Computed values

Crystal & Symmetry & System & Method & Remark & Result \\
\hline
Ru & P63/mmc & Mg on Ru's site at the top of the slip by 1/3[-12-10] on (10-10) & r2SCAN & - & QTAIM charge of Mg in the site adjacent to the fault plane 1.60 e; shortest interatomic distance from Mg at the site adjacent to the fault plane (closest site) 2.561 angstrom; Bader charge on Mg in the bulk-like region far from the fault 1.60 e; d$_{NN}$(Mg) far from the fault 2.688 angstrom; V$_{rel}$ (far from the fault) 2.5 Å^3 \\
removal of one neutral NH$_{2}$ fragment from the free RhF$_{2}$(NH$_{2}$)⁻ ion to leave RhF$_{2}$⁻ & - & - & ωB97M-V//ωB97X-D3(BJ) & not checked against measurements & dissociation energy at 0 K 2.00 eV \\
gaseous TiH4 & - & name: titanium tetrahydride & ωB97M-V//ωB97X-D3(BJ) & not checked against measurements; unsure, as CCSD(T) disagrees; spin-contaminated & adiabatic ionisation potential (AIP) for forming the rearranged cation 7.27 eV \\
a free-standing (101) film of 8 cation layers cut from polar orthorhombic (Pca21) Hf0.5Zr0.5O2 & - & polar axis c, Hf and Zr in alternate planes, with 3 × (O replaced by 2 F) on each face per 37 Å² cell & r2SCAN+rVV10 & not checked against measurements & mean bond length of F bound to 1 cation (at the polarization's positive face) 1.88 Å; mean Bader charge of F bound to 1 cation (at the polarization's positive face) -0.66 e; mean cation–F bond length for 2-coordinate F on the positively polarized surface 2.16 angstrom; average Bader charge on F atoms bonded to 2 cations at the positively polarized surface -0.76 e; mean cation–F bond length for 3-coordinate F on the positively polarized surface 2.26 angstrom; average Bader charge on F atoms bonded to 3 cations at the positively polarized surface -0.78 e \\
Cu2O(100) with 5.6 bridging OH per nm² (a model of copper's native oxide) & - & reaction Mo(C6H6)2 → Mo(C6H6)* + C6H6, 1.43 nm² cell & HSE06-D3(BJ)//r2SCAN+rVV10 & not checked against measurements; a structure isn't fully relaxed; its electronic state is in doubt & ΔE$_{r}$ for non-interacting reactants going to non-interacting products 0.61 eV \\
otherwise clean silicon (001) surface with 2×1 periodicity and a single antimony atom immediately below the reaction site & - & reaction Cl* + H* → HCl(g) (recombinative desorption) at neighbouring atoms of two dimers in one row (Si-Cl and Si-H), surface cell area 2.36 nm² & r2SCAN+rVV10 & - & zero-point energy correction to the reaction energy to the separated products -0.08 eV \\
Cl-terminated Si(100)-(2×1) (one Cl per dimer atom) & - & surface Si atom (bonded to Cl and 2 Si, and to O of the adsorbate; 1.9 Å below the adsorbate-free surface's top heavy atom; one of 2 alike) beside reacted H2O2 (split into H2O (with no bond to the surface) and O (on Si)), surface coverage 0.85 nm⁻² & r2SCAN on r2SCAN+rVV10 geometries & other products may be lower & ground-state q$_{Bader}$(Si) 1.62 e; Bader charge of Si with the core hole (hole charge included) 0.69 e; CLS_max − CLS_min for Si 2p3/2 over like atoms (initial state) 0.09 eV \\
amorphous TiO$_{2}$ surface bearing 4.1 OH groups per nm² & - & reaction O-H* + HfCl4 → O-HfCl3* + HCl at a full inhibitor layer of ethanol (bound by EtOH + OH* → C2H5O* + H2O; 4.1 per nm²), less one molecule per cell,, 1.46 nm² periodic slab, gas held at 10 Pa & transition-state theory on ωB97M-V//r2SCAN+rVV10 & not checked against measurements; from a constrained structure, not a true saddle; one patch of a glass that a learned potential made; the products lie above the transition state; with estimated vibrations & log10 of the site-normalised net rate (s⁻¹) at 150 °C, parallel reactions not considered -1.0; log10 of the site-normalised net rate (s⁻¹) at 250 °C, parallel reactions not considered 2.2; log10 of the site-normalised net rate (s⁻¹) at 350 °C, parallel reactions not considered 3.9 \\
the reaction Zr(Cp)* + H* → Zr* + CpH* on Si-terminated ZrSi2(021) (axes c < a < b) & - & - & rev-vdW-DF2 & this method missed its lab check; only an estimate, as no saddle converged & E$_{a}$ relative to separately adsorbed reactants 3.51 eV \\
elementary step MoO$_{2}$Cl$_{2}$* → MoO$_{2}$Cl* + Cl* on the Si termination of tetragonal MoSi$_{2}$(112) at 7.3 nm⁻² O precoverage & - & 1.24 nm² surface supercell & RPBE//rev-vdW-DF2 & the layer has a lower arrangement that the search missed; the surface itself rearranges; may include a further rebuilding of the surface; the clean surface's value is doubtful & difference in gas-referenced transition-state energy between the covered and clean surfaces (covered − clean) -0.12 eV \\
beta-Si$_{3}$N$_{4}$ & - & arsenic incorporated on the nitrogen sublattice, charge -1, spin 1/2, on the N site with 3 Si at a mean 1.74 Å, about C1 symmetry, nucleus: As with 3 Si at 2.15 to 2.25 Å, part of the defect, 2.25 Å from the atom with the most spin & HSE06 & this charge is never the stable one & eQV_zz/h at the ⁷⁵As nucleus 48.5 MHz; quadrupole asymmetry parameter 0.88; integrated spin magnetization in the atom's Voronoi volume 0.005 electrons; site-projected net spin of p character (PAW sphere) 0.002 electrons \\
dissociative electron ionisation of an isolated MoSCl$_{2}$ molecule giving neutral MoCl$_{2}$, S⁺ and 2 outgoing electrons & - & - & PBE0-D3(BJ)//ωB97X-D3(BJ) & not checked against measurements & minimum energy thermochemically required for the reaction at 0 K 14.92 eV \\
gaseous Co(EtCp)H & - & name: (ethylcyclopentadienyl)hydridocobalt & ωB97M-V//ωB97X-D3(BJ) & not checked against measurements & adiabatic ionisation potential (AIP) for forming the rearranged cation 7.21 eV; EA_v 0.84 eV; EA_adiab 1.06 eV; vertical detachment energy (VDE) of the anion 1.03 eV \\
F_i defect in amorphous In-Ga-Zn oxide, cation ratio In:Ga:Zn = 2:2:1 & - & charge state -1, fluoride ion, F–Ga bond lengths 1.96 and 2.15 Å & r2SCAN & a learned potential made the glass & harmonic frequency of the defect's highest localized mode with the host clamped 384 1/cm; Bader effective charge of that F -0.81 e \\
CuF adsorbed on Cu(111) & - & - & rev-vdW-DF2 & this method missed its lab check & adsorption energy (negative values indicate binding) -2.40 eV; formation energy referenced to solid Cu and gas-phase HF and H$_{2}$ 0.60 eV \\
Mg-doped wurtzite AlN with 6.25% cation substitution and compensating N vacancies on 2.08% of N sites & - & single-domain, fully relaxed Al$_{45}$Mg$_{3}$N$_{47}$ supercell, one special quasi-random structure & r2SCAN+rVV10 & this method missed its lab check & piezoelectric coefficient d$_{33}$ 6.4 pm/V; piezoelectric coefficient d$_{31}$ -2.5 pm/V; piezoelectric coefficient d$_{15}$ -3.0 pm/V; film piezoelectric modulus d33,f under substrate clamping, along c 4.82 pm/V \\
NaCl-type AlN with 4.17% Zn and 4.17% Hf substitution on the cation sublattice & - & zero pressure, one Al$_{44}$Zn$_{2}$Hf$_{2}$N$_{48}$ SQS & r2SCAN+rVV10 & - & volume per cation 16.97 Å^3 \\
bulk solid phase of NiCl$_{2}$ & R-3m & etch reaction NiCl2(s) + pyridine(g) → NiCl2(py)(g) (py = pyridine) & ωB97M-V//r2SCAN+rVV10 & only r2SCAN+rVV10 has a lab check's verdict & overall reaction energy, normalized per atom removed 1.17 eV \\
ZnO & - & nitrogen incorporated on the oxygen sublattice, charge 0, spin 1/2, about Cs symmetry, nucleus: Zn with 3 O at 1.95 to 1.99 Å and 1 N at 1.98 Å, 1.98 Å from the atom with the most spin, mean of 2 alike & HSE06 & its structure isn't quite that of the measured centre & ⁶⁷Zn quadrupolar coupling constant C$_{Q}$ 5.90 MHz; quadrupole asymmetry parameter 0.50; integrated spin magnetization in the atom's Voronoi volume 0.033 electrons; site-projected net spin of p character (PAW sphere) 0.009 electrons; d-orbital spin population in the atom's PAW sphere 0.025 electrons \\
ZrO2 & Pca21 & Ru on Zr's site & r2SCAN with HSE06 band edges & - & lowest stable charge state -4 e \\
SiI$_{2}$OC(CH$_{3}$)(CHC(CH$_{3}$)(O))* → SiIOC(CH$_{3}$)(CHC(CH$_{3}$)(O))* + I* on Co/Si-terminated CoSi(100) & - & - & rev-vdW-DF2 & this method missed its lab check; an adsorbate has partly split; only an estimate, as no saddle converged & activation barrier relative to the adsorbed reactant 0.10 eV \\
unsupported 6-cation-layer (100) slab cleaved from ferroelectric o-HfO$_{2}$ (Pca21) & - & c as the polar axis, biaxial strain of +1.5%, no adsorbates & HSE06 on r2SCAN+rVV10 geometries & not checked against measurements; it may have no barrier to the lower form; only metastable & surface energy γ (mean of both faces, relative to the equally strained crystal) 1.52 J m⁻²; energy relative to the unstrained bulk monoclinic (P21/c) phase 502.4 meV per cation; magnitude of the vacuum-level offset between the two faces 0.00 eV \\
the gas-phase dissociative ionization e⁻ + LaMe2 → LaMe⁺ + CH3 + 2 e⁻ & - & - & ωB97M-V//ωB97X-D3(BJ) & not checked against measurements & minimum energy thermochemically required for the reaction at 0 K 7.86 eV \\
InGaZnO$_{4}$ (amorphous, low density, 5.24 g/cm³) & - & O atom (neighbours Ga at 1.92 Å (which has 4 O), In at 2.16 Å (4 O), In at 2.37 Å (6 O), Zn at 2.37 Å (4 O); 2.19 Å from the defect) at an O vacancy (charge +2; the missing O was bonded to 1 In and 2 Ga; nearest metals Ga at 1.9 Å, Ga at 2.0 Å, In at 2.6 Å, In at 3.0 Å and Zn at 3.5 Å) & r2SCAN ΔSCF & not checked against measurements; a learned potential made the glass; without the cell's charged background, about 0.2 eV higher per unit of positive charge & core-electron binding energy shift ΔCEBE of O 1s from the O mean in the defect-free film 0.56 eV \\
zinc-blende GeSi & F-43m, cubic & gallium incorporated on the germanium sublattice, ordered host, 1×10²⁰ defects per cm³ in charge state -1, excluding free-carrier scattering & PBEsol (partly with r2SCAN force constants) + T-matrix and Boltzmann transport & the same calculation in r2SCAN missed its lab check on dopants that give free carriers; the real, disordered material conducts heat much less well & thermal conductivity (lattice part, 200 K) 151 W m-1 K-1; thermal conductivity (lattice part, 400 K) 72.7 W m-1 K-1; thermal conductivity (lattice part, 600 K) 46.3 W m-1 K-1 \\
gaseous Mo(NMe2)3⁻ & - & triplet, anion of: tris(dimethylamido)molybdenum & r2SCAN-D4//ωB97X-D3(BJ) & - & E$_{el}$(quintet) − E$_{el}$(triplet) 0.41 eV \\
gaseous SiMe2(SiMe3) & - & name: dimethyl(trimethylsilyl)silicon & ωB97X-D3(BJ) & - & Hirshfeld charge of the central Si atom 0.16 e; stockholder (Hirshfeld) charge on each methyl ligand -0.09 e; Hirshfeld charge on the trimethylsilyl ligand 0.01 e; Hirshfeld spin population on the central Si atom 0.73; Hirshfeld fragment spin population per methyl ligand 0.07; Hirshfeld spin population on the trimethylsilyl ligand 0.12 \\
β1-NiZn & P4/mmm, tetragonal & - & r2SCAN + Boltzmann transport & this method missed its lab check & a-axis phonon-limited resistivity at 373 K 6.32 μΩ-cm; ρ$_{ph}$ along the c axis at 373 K 3.20 μΩ-cm; direction-averaged phonon-limited resistivity at 373 K 4.77 μΩ-cm \\
the gas-phase dissociative ionization e⁻ + n-C3F7OCF=CF2 → CF3CFCF2OCFCF2 + F⁺ + 2 e⁻ & - & parent molecule: perfluoro(propyl vinyl ether) & ωB97M-V//ωB97X-D3(BJ) & - & minimum energy thermochemically required for the reaction at 0 K 22.43 eV \\
zinc-blende AlP & F-43m & Ti on Al's site & r2SCAN & - & distance between Ti and its nearest neighbor P in the +1 charge state 2.41 angstrom; magnitude of the Ti displacement from its lattice site for defect charge +1 0.06 angstrom; distance between Ti and its nearest neighbor P in the 0 charge state 2.43 angstrom; magnitude of the Ti displacement from its lattice site for defect charge 0 0.05 angstrom; distance between Ti and its nearest neighbor P in the -1 charge state 2.44 angstrom; magnitude of the Ti displacement from its lattice site for defect charge -1 0.01 angstrom \\
the gas-phase dissociative ionization e⁻ + Hdmae → (CH3)2NCHCH2OH + H⁺ + 2 e⁻ & - & parent molecule: 2-dimethylaminoethanol & ωB97M-V//ωB97X-D3(BJ) & - & minimum energy thermochemically required for the reaction at 0 K 17.30 eV \\
WSi2 & I4/mmm & Ag migration by the vacancy mechanism, on Si's site, paired with a vacancy of Si & r2SCAN & this method missed its lab check; may not be converged with the cell's size & extrinsic diffusion activation energy (fixed vacancy concentration) 1.05 eV \\